DFT results

* aqueous-phase hydrolysis of the Sc-N linkage by H3O⁺ in the Sc(OH)F(H2O)-NHSc(OH)2(H2O) cluster representing ScN, explicit solvation by 3 extra waters, 1 molar etchant, hydrolytic mechanism: PBE0-D3(BJ)/SMD//B3LYP-D4 (remark: this method missed its lab check; the metal has fewer neighbors than in many solids, so may react far more easily than its film; the metal may hold too few waters; ωB97M-V's barriers on metals are below measured ones; forms with a further bridge, which can be much lower, were left out) Gibbs energy barrier at 25 °C (largest rise from the reactants or any minimum reached first) 50.2 kJ/mol, log10 of the Eyring rate per bond in s⁻¹ (25 °C, 1 mol/L of etchant) 4.0
* hydrolytic cleavage of the vanadium–oxygen bond of the V2O5 model compound VO(OH)2-OVO(OH)2 by H2O in an aqueous medium, 3 extra explicit H2O, pure water, hydrolysis reaction: ωB97M-V/SMD//B3LYP-D4 (remark: this method missed its lab check; the metal has fewer neighbors than in many solids, so may react far more easily than its film; the metal may hold too few waters; ωB97M-V's barriers on metals are below measured ones; forms with a further bridge, which can be much lower, were left out) Gibbs energy barrier at 25 °C (largest rise from the reactants or any minimum reached first) 44.9 kJ/mol, log10 of the Eyring rate per bond in s⁻¹ (25 °C, in pure water) 4.9
* the aqueous oxidation of the Si-Ge bond of SiH2(GeH3)-GeH3 (a cluster model of SiGe) by HO2⁻, 2 further explicit waters, etchant at 1 mol/L, multistep oxidation: ωB97M-V/SMD//B3LYP-D4 (remark: this method missed its lab check; ωB97M-V's barriers for Ge and SiGe are far above those from measured etch rates) Gibbs energy barrier at 25 °C (largest rise from the reactants or any minimum reached first) 54.0 kJ/mol, log10 of the Eyring rate per bond in s⁻¹ (25 °C, 1 mol/L of etchant) 3.3, log10 of the second-order Eyring rate constant per bond in L mol⁻¹ s⁻¹ (25 °C, dilute limit) 3.3
* breaking of the Si-O bond in a cluster model of SiO2, SiF3-OSi(OH)3, on reaction with H3PO4 in the aqueous phase, 1 M etchant, 6 more waters treated explicitly, associative channel: PBE0-D3(BJ)/SMD//B3LYP-D4 (remark: this method missed its lab check; a lower path may exist) Gibbs energy barrier at 25 °C (largest rise from the reactants or any minimum reached first) 42.7 kJ/mol, log10 of the Eyring rate per bond in s⁻¹ (25 °C, 1 mol/L of etchant) 5.3
* the aqueous cleavage of the Si-H bond of Si(SiH3)2(OH)-H (a cluster model of silicon) by water (helped by H3PO4), 3 further explicit waters, etchant at 1 mol/L, associative path: ωB97M-V/SMD//B3LYP-D4 (remark: this method missed its lab check) Gibbs energy barrier at 25 °C (largest rise from the reactants or any minimum reached first) 107.5 kJ/mol, log10 of the Eyring rate per bond in s⁻¹ (25 °C, 1 mol/L of etchant) -6.0, log10 of the second-order Eyring rate constant per bond in L mol⁻¹ s⁻¹ (25 °C, dilute limit) -6.0
* HF-induced Si–Si bond scission in the silicon model cluster SiF3–SiH2F in the aqueous phase, 1 M etchant, 3 more waters treated explicitly, associative channel: ωB97M-V/SMD//B3LYP-D4 (remark: this method missed its lab check) Gibbs energy barrier at 25 °C (largest rise from the reactants or any minimum reached first, even off the path) 100.2 kJ/mol, log10 of the Eyring rate per bond in s⁻¹ (25 °C, 1 mol/L of etchant) -4.8, log10 of the second-order Eyring rate constant per bond in L mol⁻¹ s⁻¹ (25 °C, dilute limit) -3.0
* the aqueous cleavage of the Si-O bond of SiF3-OZr(OH)3 (a cluster model of a silicate of Zr) by HF, 3 further explicit waters, etchant at 1 mol/L, associative path: ωB97M-V/C-PCM//B3LYP-D4 (remark: this method missed its lab check; the metal has fewer neighbors than in many solids, so may react far more easily than its film; the metal may hold too few waters; forms with a further bridge, which can be much lower, were left out) Gibbs energy barrier at 25 °C (largest rise from the reactants or any minimum reached first) 42.1 kJ/mol, log10 of the Eyring rate per bond in s⁻¹ (25 °C, 1 mol/L of etchant) 5.4
* breaking of the In-N bond in a cluster model of InN, In(NH2)2(NH3)-NHIn(NH2)2(NH3), by HF with H3O⁺ participation in the aqueous phase, alternative to the most favorable pathway found, direct with no intermediate adduct, 3 additional explicit H₂O, 1 M preformed etchant complex: PBE0-D3(BJ)/SMD//B3LYP-D4 (remark: this method missed its lab check; the metal has fewer neighbors than in many solids, so may react far more easily than its film; the metal may hold too few waters; ωB97M-V's barriers on metals are below measured ones; forms with a further bridge, which can be much lower, were left out) Gibbs energy barrier at 25 °C (largest rise from the reactants or any minimum reached first) 97.3 kJ/mol
* acidic hydrolysis of Si(OH)3-F with H3O⁺ in aqueous solution (Si–F bond scission), extra explicit waters: 4, etchant: 1 M, mechanism: associative, path: alternative to the lowest found: r²SCAN-D4/SMD//B3LYP-D4 (remark: this method missed its lab check; probably too high, as the hydronium must stay beside the bond) Gibbs energy barrier at 25 °C (largest rise from the reactants or any minimum reached first) 83.9 kJ/mol
* the aqueous cleavage of the Sn-O bond of Sn(CH3)(OH)2-OSn(OH)2CH3 (a cluster model of a tin-oxo resist) by HCl, 3 further explicit waters, etchant at 1 mol/L, its parts already together, an alternative to the lowest path found, a path on which the metal first binds the new group: ωB97M-V/C-PCM//B3LYP-D4 (remark: this method missed its lab check; the vibrations don't confirm a saddle; the metal has fewer neighbors than in many solids, so may react far more easily than its film; the metal may hold too few waters; ωB97M-V's barriers on metals are below measured ones; forms with a further bridge, which can be much lower, were left out) Gibbs energy barrier at 25 °C (largest rise from the reactants or any minimum reached first) 25.6 kJ/mol
* aqueous hydrolysis of Si(OH)2F-OH at the Si–O linkage, in pure water, 3 extra waters treated explicitly, associative pathway other than the most favorable one found: PBE0-D3(BJ)/SMD//B3LYP-D4 (remark: this method missed its lab check; a structure keeps a stray imaginary mode) Gibbs energy barrier at 25 °C (largest rise from the reactants or any minimum reached first) 56.1 kJ/mol
* HF/H3O⁺ etching of the Si-H bond of the SiH(GeH3)2-H cluster (model for SiGe) in water, 3 additional explicit water molecules, 1 M preassociated etchant, direct pathway without adduct formation: r²SCAN-D4/SMD//B3LYP-D4 (remark: this method missed its lab check) Gibbs energy barrier at 25 °C (largest rise from the reactants or any minimum reached first) 89.7 kJ/mol, log10 of the Eyring rate per bond in s⁻¹ (25 °C, 1 mol/L of preassociated etchant) -2.9